Relaxed structures from a DFT study of vanadium (V, which isn't a vacancy) on Zn's site in MgZnSe2 (P-4m2)

They can include metastable forms and reference structures, such as a clean host or a free molecule. Learned potentials proposed many of the starting structures, and made any amorphous part.

A periodic cell (Mg12Se24VZn11, charge +3), relaxed in HSE06:
48
Lattice="-4.0806 -8.1612 -5.8158 4.0806 -8.1612 5.8158 -8.1612 4.0806 5.8158" pbc="T T T"
V -2.052 -6.12 -2.903
Zn -6.299 -6.109 -2.748
Se -2.045 -8.042 -1.665
Se -2.052 -4.209 -1.648
Se -2.037 -12.249 -1.498
Se -6.117 -8.188 -1.541
Se -6.11 -4.034 -1.509
Mg -8.184 -4.139 -0.052
Mg -4.165 -8.138 0.045
Mg -4.159 -4.128 0.076
Se -4.057 -10.188 1.487
Se -0.033 -10.202 1.527
Se -8.14 -6.108 1.514
Se -4.09 -2.051 1.5
Se -0.046 -2.051 1.507
Se 0.133 -14.282 1.642
Se -4.054 -6.14 1.55
Se -0.019 -6.131 1.566
Se -8.311 -2.027 1.659
Zn -10.207 -6.325 2.743
Zn -6.119 -10.189 2.828
Zn -2.081 -10.154 2.913
Zn -6.103 -6.146 2.904
Zn -2.078 -2.089 2.925
Zn -2.043 -6.132 2.971
Zn -5.938 -2.044 3.074
Se -6.095 -12.203 4.251
Se -6.114 -8.189 4.264
Se -2.043 -8.177 4.338
Se 2.049 -8.147 4.333
Se -6.144 -4.114 4.293
Se -2.058 -4.089 4.308
Se -6.129 0.036 4.284
Mg -8.122 -8.075 5.748
Mg -8.102 3.992 5.742
Mg -0.006 -8.155 5.831
Mg -4.11 -8.068 5.759
Mg -4.086 -4.075 5.819
Mg -0.022 -4.06 5.804
Mg -4.077 -0.007 5.813
Mg -8.101 -4.049 5.873
Mg -8.087 -0.052 5.869
Se 0.033 -6.103 7.316
Se -4.097 -2.036 7.321
Se -4.055 -6.123 7.352
Zn -6.116 -5.916 8.58
Zn -1.994 -6.088 8.707
Zn -6.101 -2.039 8.717

A periodic cell (Mg12Se24VZn11, charge +2, net moment 1 μB), relaxed in HSE06:
48
Lattice="-4.0806 -8.1612 -5.8158 4.0806 -8.1612 5.8158 -8.1612 4.0806 5.8158" pbc="T T T"
V -2.05 -6.118 -2.905
Zn -6.22 -6.112 -2.796
Se -2.049 -8.107 -1.648
Se -2.054 -4.135 -1.634
Se -2.037 -12.242 -1.515
Se -6.119 -8.181 -1.525
Se -6.118 -4.044 -1.497
Mg -4.127 -8.142 0.027
Mg -8.183 -4.107 -0.025
Mg -4.122 -4.109 0.05
Se -4.059 -10.19 1.497
Se -0.027 -10.2 1.508
Se -8.142 -6.112 1.51
Se -4.061 -6.131 1.539
Se -0.018 -6.129 1.542
Se -4.092 -2.048 1.515
Se -0.036 -2.047 1.498
Se 0.06 -14.278 1.627
Se -8.234 -2.03 1.642
Zn -10.205 -6.237 2.791
Zn -6.118 -10.193 2.853
Zn -2.061 -10.174 2.912
Zn -6.108 -6.136 2.906
Zn -2.062 -2.068 2.918
Zn -2.041 -6.13 2.953
Zn -6.021 -2.043 3.019
Se -6.106 -12.214 4.27
Se -6.116 -8.18 4.275
Se -2.043 -8.177 4.328
Se 2.045 -8.158 4.313
Se -6.133 -4.105 4.301
Se -2.047 -4.084 4.301
Se -6.125 0.024 4.297
Mg -0.001 -8.156 5.832
Mg -8.136 -8.118 5.77
Mg -4.104 -8.11 5.785
Mg -8.134 -4.058 5.841
Mg -4.079 -4.078 5.818
Mg -0.01 -4.07 5.81
Mg -8.126 -0.036 5.841
Mg -4.078 -0.008 5.819
Mg -8.125 4.038 5.769
Se -4.059 -6.122 7.343
Se 0.028 -6.108 7.335
Se -4.092 -2.041 7.33
Zn -6.119 -6.005 8.623
Zn -2.01 -6.102 8.718
Zn -6.113 -2.041 8.716

A periodic cell (Mg12Se24VZn11, charge +1, net moment 2 μB), relaxed in HSE06 with forces of up to 0.11 eV/Å left:
48
Lattice="-4.0806 -8.1612 -5.8158 4.0806 -8.1612 5.8158 -8.1612 4.0806 5.8158" pbc="T T T"
Zn -6.166 -6.118 -2.864
V -2.042 -6.12 -2.904
Se -2.046 -8.145 -1.556
Se -2.046 -4.095 -1.553
Se -2.04 -12.242 -1.52
Se -6.121 -8.168 -1.523
Se -6.12 -4.067 -1.514
Mg -4.107 -8.157 0.017
Mg -8.169 -4.099 -0.013
Mg -4.104 -4.089 0.024
Se 0.021 -14.28 1.545
Se -4.077 -10.199 1.514
Se -0.011 -10.202 1.515
Se -8.154 -6.118 1.518
Se -4.075 -6.124 1.525
Se -0.005 -6.124 1.524
Se -4.088 -2.041 1.518
Se -0.015 -2.039 1.513
Se -8.184 -2.036 1.552
Zn -6.121 -10.199 2.892
Zn -2.052 -10.187 2.909
Zn -10.204 -6.173 2.856
Zn -6.114 -6.128 2.909
Zn -2.04 -6.122 2.92
Zn -2.051 -2.052 2.914
Zn -6.076 -2.04 2.958
Se -6.115 -12.233 4.289
Se -6.117 -8.166 4.29
Se -2.043 -8.163 4.305
Se 2.04 -8.16 4.302
Se -6.124 -4.089 4.297
Se -2.045 -4.082 4.297
Se -6.123 0.01 4.298
Mg -0.004 -8.157 5.821
Mg -8.15 -8.137 5.79
Mg -4.087 -8.133 5.801
Mg -8.143 -4.073 5.828
Mg -4.079 -4.077 5.818
Mg -0.006 -4.074 5.812
Mg -8.141 -0.011 5.831
Mg -4.08 -0.004 5.82
Se -4.071 -6.12 7.34
Se 0.009 -6.114 7.333
Se -4.084 -2.04 7.335
Zn -6.121 -6.067 8.676
Zn -2.027 -6.113 8.723
Zn -6.117 -2.041 8.719
Mg -4.068 -4.102 11.607

A periodic cell (Mg12Se24VZn11, net moment 3 μB), relaxed in HSE06:
48
Lattice="-4.0806 -8.1612 -5.8158 4.0806 -8.1612 5.8158 -8.1612 4.0806 5.8158" pbc="T T T"
Zn -2.038 -10.206 -2.884
Zn -6.164 -6.138 -2.912
Se -2.047 -12.252 -1.517
Se -6.145 -8.163 -1.507
Se -2.075 -8.177 -1.492
Se -6.118 -4.093 -1.545
Se -2.069 -4.066 -1.504
Mg -0.017 -12.259 0.012
Mg -4.11 -8.158 0.014
Mg -0.02 -8.169 0.002
Mg -8.145 -4.107 -0.034
Mg -4.103 -4.082 0.005
Mg -0.022 -4.063 0
Mg -0.022 0.006 0.011
Se -7.982 -2.032 1.42
Se -0.049 -14.29 1.54
Se -4.099 -10.203 1.529
Se 0 -10.209 1.516
Se -8.167 -6.112 1.532
Se -4.093 -6.116 1.53
Se 0.004 -6.114 1.499
Se -4.032 -2.038 1.52
Se 0.019 -2.034 1.53
V -10.1 -2.045 2.83
Zn -6.128 -10.203 2.922
Zn -2.044 -10.205 2.896
Zn 2.025 -10.197 2.922
Zn -6.126 -6.117 2.921
Zn -2.03 -6.106 2.887
Zn 2.033 -6.121 2.906
Zn -6.033 -2.031 2.931
Zn -2.012 -2.04 2.919
Se -6.138 -12.243 4.312
Se -6.131 -8.16 4.311
Se 2.033 -8.154 4.294
Se -2.02 -8.149 4.26
Se -6.13 -4.073 4.305
Se -2.046 -4.082 4.299
Se -6.135 0.007 4.307
Mg -0.005 -8.161 5.815
Mg -4.052 -8.126 5.773
Mg -4.087 -4.079 5.824
Mg -0.006 -4.079 5.819
Mg -4.099 0.004 5.833
Se -4.103 -6.123 7.34
Se -0.038 -6.122 7.336
Se -4.085 -2.04 7.344
Zn -2.066 -6.117 8.729

A periodic cell (Mg12Se24VZn11, charge -1, net moment 4 μB), relaxed in HSE06:
48
Lattice="-4.0806 -8.1612 -5.8158 4.0806 -8.1612 5.8158 -8.1612 4.0806 5.8158" pbc="T T T"
Zn -6.267 -6.067 -2.862
Se -2.071 -4.171 -1.579
Se -2.058 -12.263 -1.546
Se -6.125 -8.15 -1.512
Se -2.025 -8.205 -1.506
Se -6.219 -4.062 -1.449
Mg -4.072 -12.244 0.007
Mg -0.043 -12.222 -0.005
Mg -8.147 -8.144 0.026
Mg -4.052 -8.149 -0.025
Mg -4.076 -4.077 -0.049
Mg -0.071 -4.079 -0.046
Mg -12.167 -4.018 0.09
Mg -8.29 -4.016 0.121
Se -0.263 -14.221 1.494
Se -4.092 -10.19 1.516
Se -0.011 -10.195 1.533
Se -4.069 -6.11 1.512
Se 0.021 -6.115 1.496
Se 0.042 -2.054 1.504
Se -7.919 -1.976 1.51
Se -3.988 -2.046 1.513
Se -8.127 -6.123 1.553
V -10.216 -2.217 2.565
Zn -6.122 -10.196 2.916
Zn -2.054 -10.227 2.919
Zn 2.039 -6.162 2.924
Zn -10.183 -6.111 2.921
Zn -6.087 -6.118 2.929
Zn -2.013 -6.108 2.879
Zn -5.979 -2.003 2.942
Zn -1.967 -2.025 2.902
Zn 2.001 -10.247 2.979
Se -6.14 -12.243 4.271
Se -6.114 -8.167 4.332
Se 2.093 -8.182 4.321
Se -2.007 -8.145 4.266
Se -6.091 -4.071 4.312
Se -2.028 -4.075 4.295
Se -6.115 0.025 4.342
Mg -4.026 -8.152 5.809
Mg 0.032 -8.165 5.809
Mg -8.166 -4.086 5.802
Mg -4.062 -4.086 5.832
Se -4.144 -6.124 7.339
Se -0.103 -6.128 7.329
Se -4.08 -2.037 7.341
Zn -2.12 -6.13 8.724

A periodic cell (Mg12Se24VZn11, charge -3, net moment 4 μB), relaxed in HSE06:
48
Lattice="-4.0806 -8.1612 -5.8158 4.0806 -8.1612 5.8158 -8.1612 4.0806 5.8158" pbc="T T T"
Zn -6.044 -6.125 -2.952
V -1.919 -6.169 -2.364
Se -2.07 -8.581 -1.573
Se -6.064 -8.193 -1.583
Se -2.135 -3.765 -1.567
Se -6.082 -4.076 -1.55
Se -1.903 -12.301 -1.443
Mg -3.983 -8.031 -0.116
Mg -3.997 -12.18 -0.002
Mg -8.123 -4.095 -0.032
Mg -4.029 -4.004 0.03
Mg -12.141 -4.098 0.122
Se 0.008 -10.028 1.417
Se 0.054 -2.236 1.377
Se -8.344 -2.074 1.361
Se -4.049 -10.112 1.502
Se -8.065 -6.181 1.45
Se -4.017 -6.098 1.548
Se 0.126 -14.302 1.637
Se -4.139 -2.046 1.62
Se 0.07 -6.112 1.693
Zn -2.006 -2.051 2.726
Zn -10.168 -6.359 2.759
Zn -6.076 -10.199 2.907
Zn -1.968 -10.179 2.879
Zn -6.067 -6.146 2.923
Zn -1.993 -6.101 2.981
Zn -7.425 -2.057 3.672
Se -6.108 -12.237 4.276
Se -6.099 -8.182 4.309
Se -1.97 -8.165 4.337
Se -6.058 -4.169 4.3
Se -1.964 -4.018 4.309
Se -6.064 0.073 4.262
Se 2.146 -8.122 4.379
Mg -8.243 -3.797 5.625
Mg -8.253 -0.292 5.596
Mg -4.037 -0.031 5.719
Mg -4.041 -8.189 5.828
Mg -4.045 -4.066 5.767
Mg 0.082 -8.255 5.895
Mg -8.053 -8.166 5.966
Se -4.04 -6.093 7.292
Se 0.041 -6.093 7.298
Se -4.046 -2.036 7.32
Zn -6.131 -5.942 8.641
Zn -2.006 -6.11 8.702
Zn -6.042 -2.055 8.814

A periodic cell (Mg12Se24VZn11, charge -2, net moment 5 μB), relaxed in HSE06:
48
Lattice="-4.0806 -8.1612 -5.8158 4.0806 -8.1612 5.8158 -8.1612 4.0806 5.8158" pbc="T T T"
Zn -1.992 -10.179 -2.838
Zn -6.374 -6.085 -2.779
Se -2.011 -8.064 -1.635
Se -2.073 -4.169 -1.637
Se -1.914 -12.241 -1.464
Se -6.136 -8.193 -1.466
Se -6.298 -4.05 -1.4
Mg -0.045 -8.165 -0.052
Mg -3.989 -8.146 -0.077
Mg -4.081 -4.076 -0.107
Mg -0.095 -4.097 -0.059
Mg -3.996 -12.266 -0.001
Mg -8.161 -8.142 0.058
Mg -12.084 -3.983 0.151
Mg -8.434 -3.942 0.173
Se -4.076 -10.191 1.475
Se -0.048 -10.168 1.543
Se -8.145 -6.091 1.526
Se -4.028 -6.099 1.461
Se 0.029 -6.128 1.514
Se -3.926 -2.066 1.502
Se 0.087 -2.078 1.507
Se -0.421 -14.264 1.572
Se -7.766 -1.999 1.572
V -10.214 -2.038 2.268
Zn -6.073 -6.084 2.838
Zn -6.128 -10.202 2.854
Zn -2.014 -6.154 2.904
Zn -1.92 -2.038 2.899
Zn -2.081 -10.214 2.957
Zn 1.975 -10.216 2.98
Zn 2.045 -6.13 2.982
Zn -5.871 -2.032 3
Se -6.169 -12.253 4.196
Se -6.122 -8.135 4.179
Se -2.121 -8.151 4.342
Se -6.067 -4.109 4.334
Se -1.983 -4.094 4.3
Se 2.105 -8.168 4.363
Se -6.109 0.024 4.36
Mg -0.005 -8.179 5.796
Mg -4.028 -4.117 5.834
Mg -4.261 -8.251 5.913
Mg -7.957 -8.235 5.97
Se -4.185 -6.14 7.332
Se -0.145 -6.148 7.323
Se -4.114 -2.057 7.323
Zn -2.164 -6.155 8.694

A periodic cell (Mg12Se24VZn11, charge +3), relaxed in DD-RSH-CAM:
48
Lattice="-4.0806 -8.1612 -5.8158 4.0806 -8.1612 5.8158 -8.1612 4.0806 5.8158" pbc="T T T"
V -2.052 -6.12 -2.904
Zn -6.29 -6.106 -2.747
Se -2.048 -8.024 -1.659
Se -2.052 -4.225 -1.642
Se -2.035 -12.245 -1.481
Se -6.12 -8.189 -1.529
Se -6.115 -4.029 -1.49
Mg -4.172 -8.135 0.044
Mg -8.188 -4.144 -0.049
Mg -4.163 -4.13 0.076
Se -4.055 -10.185 1.468
Se -0.036 -10.196 1.51
Se -8.139 -6.112 1.499
Se -4.052 -6.14 1.536
Se -4.095 -2.054 1.484
Se -0.051 -2.057 1.489
Se 0.149 -14.281 1.634
Se -0.02 -6.132 1.554
Se -8.327 -2.028 1.653
Zn -10.208 -6.319 2.742
Zn -6.118 -10.188 2.824
Zn -2.082 -10.153 2.913
Zn -6.102 -6.148 2.904
Zn -2.081 -2.089 2.923
Zn -2.044 -6.134 2.976
Zn -5.944 -2.045 3.073
Se -6.095 -12.201 4.265
Se -6.114 -8.191 4.278
Se -6.141 -4.116 4.308
Se -2.057 -4.089 4.323
Se -6.125 0.038 4.297
Se -2.046 -8.18 4.359
Se 2.05 -8.152 4.351
Mg -8.119 -8.068 5.748
Mg -8.099 3.987 5.742
Mg -0.005 -8.155 5.834
Mg -4.114 -8.063 5.762
Mg -4.084 -4.076 5.82
Mg -0.021 -4.06 5.804
Mg -4.076 -0.009 5.814
Mg -8.096 -4.045 5.871
Mg -8.081 -0.056 5.866
Se -4.052 -6.12 7.339
Se 0.042 -6.101 7.301
Se -4.1 -2.037 7.307
Zn -6.117 -5.922 8.58
Zn -1.99 -6.087 8.704
Zn -6.101 -2.039 8.722

A periodic cell (Mg12Se24VZn11, charge +2, net moment 1 μB), relaxed in DD-RSH-CAM with forces of up to 0.13 eV/Å left:
48
Lattice="-4.0806 -8.1612 -5.8158 4.0806 -8.1612 5.8158 -8.1612 4.0806 5.8158" pbc="T T T"
V -2.049 -6.118 -2.905
Zn -6.216 -6.11 -2.797
Se -2.05 -8.094 -1.64
Se -2.055 -4.148 -1.626
Se -2.034 -12.24 -1.498
Se -6.121 -8.18 -1.512
Se -6.124 -4.042 -1.479
Mg -4.13 -8.14 0.022
Mg -8.186 -4.109 -0.019
Mg -4.124 -4.11 0.046
Se -4.056 -10.187 1.478
Se -0.029 -10.195 1.49
Se -8.141 -6.115 1.496
Se -4.058 -6.131 1.521
Se -0.021 -6.129 1.525
Se -4.093 -2.051 1.497
Se -0.038 -2.053 1.48
Se 0.072 -14.278 1.619
Se -8.245 -2.031 1.633
Zn -10.206 -6.234 2.792
Zn -6.117 -10.192 2.85
Zn -2.06 -10.175 2.912
Zn -6.106 -6.137 2.906
Zn -2.063 -2.067 2.917
Zn -2.042 -6.132 2.957
Zn -6.024 -2.044 3.016
Se -6.106 -12.211 4.287
Se -6.116 -8.182 4.292
Se -2.046 -8.18 4.347
Se 2.047 -8.16 4.331
Se -6.129 -4.106 4.314
Se -2.045 -4.084 4.316
Se -6.121 0.025 4.311
Mg -0.001 -8.156 5.833
Mg -8.135 -8.116 5.774
Mg -4.105 -8.107 5.791
Mg -8.131 -4.055 5.835
Mg -4.077 -4.078 5.818
Mg -0.009 -4.072 5.81
Mg -8.124 -0.038 5.835
Mg -4.077 -0.008 5.819
Mg -8.124 4.036 5.774
Se -4.06 -6.119 7.33
Se 0.032 -6.109 7.321
Se -4.094 -2.041 7.315
Zn -6.121 -6.007 8.625
Zn -2.01 -6.101 8.717
Zn -6.115 -2.041 8.719

A periodic cell (Mg12Se24VZn11, charge +1, net moment 2 μB), relaxed in DD-RSH-CAM with forces of up to 0.12 eV/Å left:
48
Lattice="-4.0806 -8.1612 -5.8158 4.0806 -8.1612 5.8158 -8.1612 4.0806 5.8158" pbc="T T T"
Zn -6.164 -6.117 -2.866
V -2.042 -6.12 -2.906
Se -2.041 -12.241 -1.505
Se -6.121 -8.167 -1.509
Se -2.046 -8.14 -1.539
Se -6.119 -4.067 -1.5
Se -2.046 -4.1 -1.535
Mg -4.108 -8.158 0.017
Mg -8.168 -4.099 -0.013
Mg -4.105 -4.088 0.025
Se 0.024 -14.28 1.528
Se -4.077 -10.199 1.498
Se -0.011 -10.203 1.5
Se -8.154 -6.118 1.504
Se -4.074 -6.124 1.509
Se -0.006 -6.124 1.508
Se -8.186 -2.036 1.534
Se -4.088 -2.04 1.503
Se -0.015 -2.039 1.498
Zn -6.121 -10.199 2.892
Zn -2.052 -10.188 2.909
Zn -10.204 -6.171 2.859
Zn -6.114 -6.128 2.909
Zn -2.04 -6.122 2.921
Zn -2.051 -2.052 2.913
Zn -6.078 -2.04 2.955
Se -6.115 -12.233 4.305
Se -6.117 -8.167 4.306
Se -2.042 -8.164 4.321
Se 2.039 -8.161 4.317
Se -6.124 -4.089 4.312
Se -2.044 -4.082 4.311
Se -6.123 0.01 4.312
Mg -0.003 -8.156 5.821
Mg -8.152 -8.136 5.79
Mg -4.086 -8.132 5.801
Mg -8.142 -4.074 5.828
Mg -4.078 -4.078 5.818
Mg -0.006 -4.075 5.812
Mg -8.141 -0.01 5.831
Mg -4.079 -0.004 5.82
Se -4.072 -6.12 7.326
Se 0.01 -6.114 7.318
Se -4.084 -2.04 7.32
Zn -6.122 -6.07 8.68
Zn -2.027 -6.113 8.723
Zn -6.118 -2.041 8.719
Mg -4.069 -4.103 11.607

A periodic cell (Mg12Se24VZn11, net moment 3 μB), relaxed in DD-RSH-CAM:
48
Lattice="-4.0806 -8.1612 -5.8158 4.0806 -8.1612 5.8158 -8.1612 4.0806 5.8158" pbc="T T T"
Zn -2.039 -10.209 -2.883
Zn -6.162 -6.139 -2.913
Se -2.051 -12.254 -1.504
Se -6.145 -8.163 -1.491
Se -2.071 -8.192 -1.463
Se -6.115 -4.093 -1.533
Se -2.066 -4.051 -1.474
Mg -0.021 -12.254 0.005
Mg -4.112 -8.161 0.018
Mg -0.016 -8.172 0.008
Mg -8.142 -4.111 -0.038
Mg -4.105 -4.08 0.009
Mg -0.018 -4.06 0.006
Se -7.971 -2.033 1.39
Se -0.062 -14.29 1.504
Se -4.1 -10.205 1.516
Se 0.001 -10.212 1.504
Se -8.168 -6.112 1.517
Se -4.094 -6.117 1.516
Se 0.004 -6.114 1.485
Se -4.032 -2.036 1.506
Se 0.019 -2.031 1.517
V -10.104 -2.045 2.834
Zn -6.129 -10.203 2.923
Zn -2.044 -10.204 2.896
Zn 2.025 -10.194 2.924
Zn -6.127 -6.117 2.922
Zn -2.03 -6.104 2.886
Zn 2.032 -6.121 2.905
Zn -6.033 -2.031 2.929
Zn -2.011 -2.04 2.92
Se -6.137 -12.244 4.326
Se -6.13 -8.16 4.326
Se 2.03 -8.152 4.308
Se -2.017 -8.148 4.272
Se -6.131 -4.072 4.32
Se -2.046 -4.082 4.315
Se -6.136 0.007 4.322
Mg -0.005 -8.16 5.815
Mg 4.056 -8.159 5.821
Mg -4.048 -8.123 5.768
Mg -4.087 -4.079 5.824
Mg -0.007 -4.08 5.82
Mg -4.1 0.004 5.833
Se -4.103 -6.122 7.325
Se -0.037 -6.122 7.322
Se -4.084 -2.04 7.329
Zn -2.066 -6.117 8.729

A periodic cell (Mg12Se24VZn11, charge -1, net moment 4 μB), relaxed in DD-RSH-CAM:
48
Lattice="-4.0806 -8.1612 -5.8158 4.0806 -8.1612 5.8158 -8.1612 4.0806 5.8158" pbc="T T T"
Zn -6.304 -6.05 -2.818
Se -2.077 -4.227 -1.61
Se -2.067 -12.239 -1.544
Se -6.13 -8.154 -1.492
Se -2.028 -8.19 -1.475
Se -6.267 -4.05 -1.39
Mg -4.084 -4.096 -0.068
Mg -0.078 -4.096 -0.06
Mg -4.07 -12.246 0.004
Mg -0.057 -12.202 -0.013
Mg 0.002 -8.165 0.004
Mg -8.147 -8.136 0.037
Mg -4.063 -8.147 -0.009
Mg -12.082 -3.999 0.125
Mg -8.386 -3.995 0.167
Se -0.318 -14.186 1.496
Se -4.083 -10.193 1.498
Se -0.015 -10.191 1.537
Se -8.115 -6.121 1.549
Se -4.068 -6.107 1.507
Se 0.03 -6.114 1.497
Se -3.977 -2.063 1.481
Se 0.016 -2.069 1.476
Se -7.868 -1.937 1.506
V -10.214 -2.278 2.476
Zn -6.122 -10.197 2.897
Zn -2.061 -10.239 2.937
Zn 2.047 -6.168 2.943
Zn -10.194 -6.076 2.888
Zn -6.084 -6.122 2.939
Zn -2.01 -6.104 2.881
Zn -1.975 -2.031 2.904
Zn 2.011 -10.256 2.98
Zn -5.942 -1.998 2.965
Se -6.139 -12.258 4.22
Se -6.114 -8.18 4.348
Se -1.988 -8.143 4.274
Se -6.09 -4.071 4.333
Se -2.031 -4.076 4.313
Se 2.133 -8.197 4.357
Se -6.105 0.033 4.36
Mg 0.052 -8.172 5.801
Mg -4.014 -8.136 5.791
Mg -4.06 -4.079 5.837
Se -4.149 -6.123 7.311
Se -0.095 -6.138 7.302
Se -4.087 -2.032 7.324
Zn -2.118 -6.146 8.693

A periodic cell (Mg12Se24VZn11, charge -2, net moment 5 μB), relaxed in DD-RSH-CAM:
48
Lattice="-4.0806 -8.1612 -5.8158 4.0806 -8.1612 5.8158 -8.1612 4.0806 5.8158" pbc="T T T"
Zn -6.396 -6.083 -2.757
Se -2.008 -8.064 -1.615
Se -2.077 -4.153 -1.607
Se -1.891 -12.236 -1.435
Se -6.147 -8.196 -1.448
Se -6.323 -4.045 -1.375
Mg -4 -8.134 -0.077
Mg -4.106 -4.075 -0.105
Mg -3.976 -12.273 -0.006
Mg -0.03 -8.158 -0.043
Mg -0.083 -4.111 -0.048
Mg -8.166 -8.14 0.067
Mg -12.043 -3.981 0.159
Mg -8.492 -3.929 0.183
Se -4.062 -10.189 1.438
Se -4.019 -6.092 1.448
Se -0.064 -10.161 1.535
Se -8.141 -6.081 1.499
Se 0.032 -6.132 1.525
Se -3.925 -2.068 1.488
Se 0.084 -2.085 1.496
Se -0.448 -14.269 1.569
Se -7.757 -2 1.576
V -10.223 -2.021 2.297
Zn -6.125 -10.201 2.809
Zn -6.072 -6.074 2.82
Zn -2.017 -6.163 2.922
Zn -1.921 -2.04 2.9
Zn -2.093 -10.212 2.967
Zn 1.978 -10.209 2.95
Zn -10.145 -6.104 2.962
Zn 2.058 -6.129 2.999
Zn -5.857 -2.032 3.014
Se -6.121 -8.138 4.136
Se -6.173 -12.249 4.159
Se -6.058 -4.112 4.347
Se -1.97 -4.093 4.317
Se -2.134 -8.157 4.371
Se 2.113 -8.174 4.386
Se -6.104 0.029 4.371
Mg -0.004 -8.186 5.788
Mg -4.018 -4.122 5.829
Mg -4.319 -8.267 5.921
Mg -7.893 -8.24 5.992
Se -0.137 -6.156 7.301
Se -4.182 -6.145 7.303
Se -4.125 -2.064 7.294
Zn -2.162 -6.164 8.672

A periodic cell (Mg12Se24VZn11, charge -3, net moment 4 μB), relaxed in DD-RSH-CAM:
48
Lattice="-4.0806 -8.1612 -5.8158 4.0806 -8.1612 5.8158 -8.1612 4.0806 5.8158" pbc="T T T"
Zn -6.059 -6.124 -2.91
V -2.002 -6.169 -2.354
Se -2.032 -8.622 -1.614
Se -6.04 -8.21 -1.575
Se -2.114 -3.725 -1.585
Se -6.093 -4.057 -1.531
Se -1.908 -12.313 -1.434
Mg -3.923 -7.929 -0.164
Mg -3.989 -12.16 0.008
Mg -8.124 -4.092 -0.016
Mg -4.004 -4.084 0.003
Mg 0.098 -12.239 0.143
Mg -12.138 -4.11 0.098
Se 0.001 -10.024 1.403
Se -8.051 -6.195 1.428
Se 0.028 -2.24 1.352
Se -8.393 -2.076 1.394
Se -4.041 -10.065 1.458
Se 0.078 -14.309 1.603
Se -4.038 -6.101 1.61
Se -4.146 -2.09 1.569
Se 0.054 -6.113 1.706
Zn -10.168 -6.406 2.716
Zn -2.028 -2.065 2.734
Zn -6.056 -10.187 2.888
Zn -1.982 -10.169 2.874
Zn -6.087 -6.14 2.959
Zn -2.005 -6.108 3.015
Zn -7.373 -2.057 3.664
Se -6.088 -12.23 4.273
Se -6.099 -8.188 4.335
Se -1.95 -4.018 4.335
Se -6.053 0.079 4.287
Se -1.982 -8.178 4.375
Se 2.132 -8.126 4.399
Se -6.063 -4.168 4.351
Mg -8.257 -3.777 5.636
Mg -8.255 -0.31 5.6
Mg -4.01 -0.042 5.706
Mg -4.049 -8.195 5.846
Mg -4.028 -4.053 5.765
Mg 0.07 -8.259 5.907
Se -4.014 -6.083 7.27
Se 0.051 -6.083 7.282
Se -4.044 -2.032 7.311
Zn -6.119 -5.907 8.606
Zn -1.988 -6.113 8.702
Zn -6.042 -2.064 8.813

A periodic cell (Mg12Se24VZn11, net moment 3 μB), relaxed in DD-RSH-CAM with forces of up to 0.12 eV/Å left:
48
Lattice="-4.0806 -8.1612 -5.8158 4.0806 -8.1612 5.8158 -8.1612 4.0806 5.8158" pbc="T T T"
Zn -6.13 -6.132 -2.928
V -2.038 -6.025 -2.834
Se -2.057 -12.245 -1.503
Se -6.119 -8.165 -1.508
Se -2.052 -8.218 -1.5
Se -6.112 -4.098 -1.519
Se -2.038 -3.91 -1.393
Mg -4.084 -8.179 0.01
Mg -8.156 -4.115 -0.018
Mg -4.112 -4.056 0.043
Mg 0.032 -4.06 0.049
Se -0.03 -14.313 1.466
Se -4.082 -10.22 1.512
Se -0.001 -10.22 1.504
Se -8.147 -6.149 1.489
Se -4.087 -6.126 1.505
Se -0.003 -6.141 1.491
Se -8.125 -2.069 1.461
Se -4.094 -2.009 1.533
Se 0.019 -2.015 1.542
Zn -6.119 -10.208 2.914
Zn -2.038 -10.21 2.908
Zn -10.174 -6.144 2.907
Zn -6.125 -6.13 2.912
Zn -2.039 -6.116 2.895
Zn -6.129 -2.046 2.916
Zn -2.044 -2.035 2.912
Se -6.116 -12.254 4.3
Se -6.116 -8.172 4.309
Se -2.03 -8.158 4.291
Se 2.035 -8.13 4.295
Se -6.111 -4.091 4.312
Se -2.043 -4.081 4.3
Se -6.123 0.001 4.312
Mg -8.168 -8.177 5.803
Mg -4.063 -8.168 5.806
Mg -0.001 -8.16 5.805
Mg -8.165 -4.106 5.805
Mg -4.069 -4.077 5.814
Mg -0.019 -4.091 5.814
Mg -4.077 -0.017 5.807
Se -4.08 -6.121 7.313
Se -0.013 -6.128 7.317
Se -4.072 -2.042 7.318
Zn -6.119 -6.058 8.701
Zn -2.043 -6.13 8.718
Zn -6.12 -2.025 8.711
Mg -4.076 -4.102 11.607
